DFT results

r2SCAN meta-GGA gives sulfur replacing silicon at the interface between NiSi(100) and Si(111) (2D concentration of 0.65×10¹⁴ atoms per cm²) (remark: the contact is strongly strained; the reference site may not be converged; an idealized interface; this method failed its lab check) an interface segregation energy E_seg with respect to bulk Si of -1.56 eV and a ΔE_seg (NiSi bulk → interface) of -0.95 eV.
r2SCAN meta-GGA gives Sn substituting for Ge or Si at the Si/Si₀.₇₅Ge₀.₂₅(001) interface (2D concentration of 0.41×10¹⁴ atoms per cm²) (remark: the alloy is an ordered stand-in) a ΔE_seg (Si₀.₇₅Ge₀.₂₅ bulk → interface) of -0.01 eV, an interface segregation energy E_seg with respect to bulk Si of -0.02 eV and a change in the band offsets of Si relative to Si₀.₇₅Ge₀.₂₅ of 0.00 eV.
r2SCAN meta-GGA gives P in place of Si at the interface of Mo(110) on 4H-SiC(0001) (0.61×10¹⁴ per cm²) (remark: the reference site may not be converged; an idealized interface; this method failed its lab check on Si and Ge) a dopant segregation energy, 4H-SiC bulk to interface of -1.56 eV.
HSE06 hybrid DFT gives SiO₂/Si(110) graded interface with C substituted for Si (2D concentration of 1.59×10¹⁴ atoms per cm²) (remark: an idealized interface; this method failed its lab check) an interface segregation energy E_seg with respect to bulk Si of -0.45 eV and an upward shift of the SiO₂ band edges relative to silicon caused by the dopant of 0.00 eV.
r2SCAN meta-GGA predicts that Mg substituting for Ge or Si at the Ge/Si(110) heterointerface (2D concentration of 0.8×10¹⁴ atoms per cm²) has an interface segregation energy E_seg with respect to bulk Si of -1.01 eV and an interface segregation energy E_seg with respect to bulk Ge of 0.07 eV.
HSE06 hybrid DFT gives tellurium replacing silicon at the interface between NiSi(101) and Si(111) (2D concentration of 1.95×10¹⁴ atoms per cm²) (remark: an idealized interface; the same calculation in r2SCAN failed its lab check) an interface segregation energy E_seg with respect to bulk Si of -2.49 eV, a ΔE_seg (NiSi bulk → interface) of -2.15 eV, a transfer energy from bulk Si to bulk NiSi of -0.34 eV and an n-type SBH modulation by the interfacial dopant, relative to the undoped contact of -0.07 eV.
HSE06 hybrid DFT gives interfacial Pt occupying the Ni site in the NiSi₀.₅Ge₀.₅(101̄)/Si₀.₅Ge₀.₅(111) junction (2D concentration of 1.88×10¹⁴ atoms per cm²) (remark: an idealized interface; the same calculation in r2SCAN failed its lab check) a ΔE_seg (NiSi₀.₅Ge₀.₅ bulk → interface) of -0.25 eV and an n-type SBH modulation by the interfacial dopant, relative to the undoped contact of -0.04 eV.
HSE06 hybrid DFT gives Sn-doped type-A NiSi₂/Si(111) interface (Sn on Si site) (2D concentration of 1.95×10¹⁴ atoms per cm²) (remark: an idealized interface; the same calculation in r2SCAN failed its lab check) an interface segregation energy E_seg with respect to bulk Si of -0.22 eV, a ΔE_seg (NiSi₂ bulk → interface) of -0.68 eV, a transfer energy from bulk Si to bulk NiSi₂ of 0.46 eV and an n-type SBH modulation by the interfacial dopant, relative to the undoped contact of -0.10 eV.
HSE06 hybrid DFT gives S_Ge at the GaAs/Ge(110) heterointerface (2D concentration of 1.46×10¹⁴ atoms per cm²) (remark: another sort of site lies lower) an interface segregation energy E_seg with respect to bulk Ge of -0.50 eV and a change in the band offsets of GaAs relative to Ge of 0.42 eV.
r2SCAN meta-GGA gives Zn substituting for Al or Ga at the Al₀.₂₅Ga₀.₇₅N/GaN(0001) interface (2D concentration of 2.85×10¹⁴ atoms per cm²) a ΔE_seg (GaN bulk → interface) of 0.00 eV, a ΔE_seg (Al₀.₂₅Ga₀.₇₅N bulk → interface) of -0.07 eV and an energy of partitioning from GaN into Al₀.₂₅Ga₀.₇₅N of 0.07 eV.
r2SCAN meta-GGA gives Mg in place of Ga or In at the interface of TiN(001) on In0.5Ga0.5As(001) (1.44×10¹⁴ per cm²) (remark: an idealized interface; this method failed its lab check on Si and Ge) a ΔE_seg (In₀.₅Ga₀.₅As bulk → interface) of -0.49 eV.
HSE06 hybrid DFT gives germanium replacing silicon at the interface between TiSi(010) and Si(110) (2D concentration of 1.59×10¹⁴ atoms per cm²) (remark: the contact is strongly strained; an idealized interface; the same calculation in r2SCAN failed its lab check) an interface segregation energy E_seg with respect to bulk Si of -0.10 eV, a ΔE_seg (TiSi bulk → interface) of -0.51 eV and a transfer energy from bulk Si to bulk TiSi of 0.41 eV.
r2SCAN meta-GGA gives Al in place of Si at the interface of Mo(110) on 4H-SiC(0001) (1.22×10¹⁴ per cm²) (remark: the reference site may not be converged; a lone dopant may differ; an idealized interface; this method failed its lab check on Si and Ge) a dopant segregation energy, 4H-SiC bulk to interface of -1.01 eV.
HSE06 hybrid DFT predicts that Se in place of Si at the interface of NiSi(101) on Si(111) (1.95×10¹⁴ per cm²) (remark: an idealized interface; the same calculation in r2SCAN failed its lab check) has an interface segregation energy E_seg with respect to bulk Si of -2.80 eV, a ΔE_seg (NiSi bulk → interface) of -2.41 eV, a transfer energy from bulk Si to bulk NiSi of -0.39 eV and an n-type SBH modulation by the interfacial dopant, relative to the undoped contact of -0.10 eV.
r2SCAN meta-GGA gives O substituting for As or P at the In₀.₅Ga₀.₅P/GaAs(001) interface (2D concentration of 1.56×10¹⁴ atoms per cm²) a ΔE_seg (GaAs bulk → interface) of -0.57 eV, a ΔE_seg (In₀.₅Ga₀.₅P bulk → interface) of -0.01 eV and an energy of partitioning from GaAs into In₀.₅Ga₀.₅P of -0.56 eV.
r2SCAN meta-GGA predicts that interfacial As-site N in the In₀.₅Al₀.₅As/In₀.₅Ga₀.₅As(001) heterostructure (2D concentration of 0.72×10¹⁴ atoms per cm²) has a ΔE_seg (In₀.₅Ga₀.₅As bulk → interface) of -0.67 eV, a ΔE_seg (In₀.₅Al₀.₅As bulk → interface) of -0.01 eV and a band offset shift (In₀.₅Al₀.₅As − In₀.₅Ga₀.₅As) of 0.01 eV.
r2SCAN meta-GGA predicts that Mg in place of In at the interface of Au(001) on InP(001) (1.43×10¹⁴ per cm²) (remark: the reference site may not be converged; a lone dopant may differ; an idealized interface; this method failed its lab check on Si and Ge) has a ΔE_seg (InP bulk → interface) of -0.75 eV.
r2SCAN meta-GGA predicts that Mo in place of Ti at the interface of C49-TiSi2(010) on Si0.5Ge0.5(001) (1.62×10¹⁴ per cm²) (remark: an idealized interface; this method failed its lab check) has an impurity segregation energy at the interface with respect to the C49-TiSi₂ bulk of -0.81 eV and an n-type SBH modulation by the interfacial dopant, relative to the undoped contact of -0.04 eV.
HSE06 hybrid DFT gives Zn substituting for In at the TiN(001)/InP(001) interface (2D concentration of 1.43×10¹⁴ atoms per cm²) (remark: a nearly equal site gives another shift; the reference site may not be converged; an idealized interface; the same calculation in r2SCAN failed its lab check on Si and Ge) a ΔE_seg (InP bulk → interface) of -0.73 eV.
r2SCAN meta-GGA gives Sb in place of As at the interface of Al0.5Ga0.5As on GaAs(001) (1.56×10¹⁴ per cm²) a ΔE_seg (GaAs bulk → interface) of 0.00 eV, a ΔE_seg (Al₀.₅Ga₀.₅As bulk → interface) of -0.15 eV, an energy of partitioning from GaAs into Al₀.₅Ga₀.₅As of 0.15 eV and a band offset shift (Al₀.₅Ga₀.₅As − GaAs) of 0.00 eV.
r2SCAN meta-GGA predicts that Se in place of Si at the interface of C49-TiSi2(021) on Si(110) (0.6×10¹⁴ per cm²) (remark: another sort of site lies lower; the contact is strongly strained; an idealized interface; this method failed its lab check) has an interface segregation energy E_seg with respect to bulk Si of -2.19 eV and an impurity segregation energy at the interface with respect to the C49-TiSi₂ bulk of -1.51 eV.
HSE06 hybrid DFT gives interfacial N-site P in the In₀.₂₅Ga₀.₇₅N/GaN(0001) heterostructure (2D concentration of 2.85×10¹⁴ atoms per cm²) a ΔE_seg (GaN bulk → interface) of -0.40 eV, a ΔE_seg (In₀.₂₅Ga₀.₇₅N bulk → interface) of -0.13 eV, an energy of partitioning from GaN into In₀.₂₅Ga₀.₇₅N of -0.26 eV and a band offset shift (In₀.₂₅Ga₀.₇₅N − GaN) of -0.15 eV.
r2SCAN meta-GGA predicts that interfacial Ga-site Sc in the InAs/GaSb(001) heterostructure (2D concentration of 1.33×10¹⁴ atoms per cm²) has a ΔE_seg (GaSb bulk → interface) of -0.08 eV and a band offset shift (InAs − GaSb) of -0.03 eV.
r2SCAN meta-GGA predicts that Cu as an interstitial at the interface of In0.25Ga0.75N on GaN(0001) (0.95×10¹⁴ per cm²) has a ΔE_seg (GaN bulk → interface) of -0.38 eV and a ΔE_seg (In₀.₂₅Ga₀.₇₅N bulk → interface) of -0.01 eV.
HSE06 hybrid DFT predicts that boron replacing germanium at the interface between Y₃Ge₅(0001) and Ge(111) (2D concentration of 1.2×10¹⁴ atoms per cm²) (remark: the reference site may not be converged; an idealized interface; the same calculation in r2SCAN failed its lab check) has an interface segregation energy E_seg with respect to bulk Ge of -0.46 eV.
HSE06 hybrid DFT predicts that Te_Ge or Te_Si at the Si₀.₅Ge₀.₅/Ge(001) heterointerface (2D concentration of 1.55×10¹⁴ atoms per cm²) (remark: the alloy is an ordered stand-in) has an interface segregation energy E_seg with respect to bulk Ge of -0.19 eV, a ΔE_seg (Si₀.₅Ge₀.₅ bulk → interface) of 0.07 eV and a transfer energy from bulk Ge to bulk Si₀.₅Ge₀.₅ of -0.26 eV.
r2SCAN meta-GGA predicts that In in place of Ge or Si at the interface of PtSi(110) on Si0.5Ge0.5(111) (1.25×10¹⁴ per cm²) (remark: an idealized interface; this method failed its lab check) has a ΔE_seg (Si₀.₅Ge₀.₅ bulk → interface) of -1.13 eV, a ΔE_seg (PtSi bulk → interface) of -0.32 eV and an energy of partitioning from Si₀.₅Ge₀.₅ into PtSi of -0.81 eV.
HSE06 hybrid DFT gives sulfur replacing silicon at the interface between TiSi(111) and Si(001) (2D concentration of 1.12×10¹⁴ atoms per cm²) (remark: a lone dopant may differ; an idealized interface; the same calculation in r2SCAN failed its lab check) a ΔE_seg (TiSi bulk → interface) of -1.17 eV and an n-type SBH modulation by the interfacial dopant, relative to the undoped contact of -0.05 eV.
HSE06 hybrid DFT predicts that O as an interstitial at the interface of TiN(001) on Si(001) (1.35×10¹⁴ per cm²) (remark: the contact is strongly strained; an idealized interface; the same calculation in r2SCAN failed its lab check) has an interface segregation energy E_seg with respect to bulk Si of -1.64 eV, a ΔE_seg (TiN bulk → interface) of -5.50 eV and a transfer energy from bulk Si to bulk TiN of 3.86 eV.
r2SCAN meta-GGA predicts that Zn substituting for Al or In at the In₀.₅Al₀.₅As/InP(001) interface (2D concentration of 0.72×10¹⁴ atoms per cm²) has a ΔE_seg (InP bulk → interface) of -0.03 eV and a ΔE_seg (In₀.₅Al₀.₅As bulk → interface) of 0.00 eV.
r2SCAN meta-GGA predicts that S in place of P at the interface of In0.5Al0.5P on In0.5Ga0.5P(001) (1.55×10¹⁴ per cm²) has a ΔE_seg (In₀.₅Ga₀.₅P bulk → interface) of 0.01 eV, a ΔE_seg (In₀.₅Al₀.₅P bulk → interface) of 0.00 eV and an energy of partitioning from In₀.₅Ga₀.₅P into In₀.₅Al₀.₅P of 0.01 eV.
HSE06 hybrid DFT gives interfacial Ga-site B in the InAs/GaSb(001) heterostructure (2D concentration of 1.33×10¹⁴ atoms per cm²) a ΔE_seg (GaSb bulk → interface) of 0.00 eV and a band offset shift (InAs − GaSb) of 0.00 eV.